Crystal; Space group; Theory; Calculated largest gap near EF [eV]; Calculated HOMO-LUMO gap [eV]
HfSiC2; P3m1, no. 156; MS2; 1.067; 1.067
Ga2AlP3; Imm2; HSE06@PBE; 2.276; 2.276